| Crystal | Space group | Functional | Remark | Result |
|---|---|---|---|---|
| monoclinic PbMg2IBr5 | Pm, #6 | PBE+D3(BJ) | - | hole conductivity effective mass (directional harmonic mean) 1.709 mₑ; ΔH_mix relative to PbMg2I6 (R3m) and PbMg2Br6 (R3m) 10.72 meV per atom |
| Al8AsP3Sb4 | I-4m2 | DFT-PBEsol | - | hole conductivity effective mass (directional harmonic mean) 0.223 mₑ; GH 35.05 GPa; VRH Young's modulus 89.30 GPa; highest zone-center phonon frequency of the computed cell 377.6 cm⁻¹; ΔH_mix relative to Al2AsSb (P-4m2) and Al2PSb (P-4m2) 1.296 meV per atom; polycrystalline Poisson's ratio ν (Hill average) 0.274 |
| monoclinic ZrSnSi2O8 | Cm, #8 | DFT-PBE | doubtful | hole conductivity effective mass (directional harmonic mean) 2.916 mₑ |
| tetragonal MgCdSi2As4 | I-4, #82 | DFT-PBEsol | - | hole conductivity effective mass (directional harmonic mean) 0.193 mₑ; GH 29.67 GPa; VRH Young's modulus 77.23 GPa; highest zone-center phonon frequency of the computed cell 385.2 cm⁻¹; ΔH_mix relative to MgSiAs2 (I-42d) and CdSiAs2 (I-42d) -1.176 meV per atom; polycrystalline Poisson's ratio ν (Hill average) 0.301 |